Crystal	System	Functional	Remark	Result
Pd at the Ru/TiN coincidence phase boundary, (0001) plane of Ru against the N-terminated (111) plane of TiN	one solute atom per 1.01 nm², matched at 16:13 surface cells, rotated by 13.9°, TiN strained by 0.3% and 0.3%	r2SCAN	not checked against measurements; an idealized interface, with no sites tried inside the TiN	ΔE_seg^s, bulk Ru substitutional site → TiN fracture surface (negative if segregation is favored) 0.49 eV
Ta solute at the Ru(0001)∥BLG coincidence-lattice interface	one solute atom per 0.82 nm², matched at 13:16 surface cells, rotated by 13.9°, graphene strained by -1% and -1%	r2SCAN+rVV10	not checked against measurements; an idealized interface, with no sites tried inside the graphene	ΔE_seg^s, bulk Ru substitutional site → Ru fracture surface (negative if segregation is favored) -0.41 eV
Mg segregated to the coincidence interface between Ru(0001) and N-terminated wurtzite AlN(000-1)	one solute atom per 0.76 nm², matched at 4:3 surface cells, rotated by 30°, AlN strained by 0.5% and 0.5%	r2SCAN	not checked against measurements; an idealized interface, with no sites tried inside the AlN; includes a transfer of charge that parted faces wouldn't have	ΔE_seg^s, bulk Ru substitutional site → AlN fracture surface (negative if segregation is favored) -4.42 eV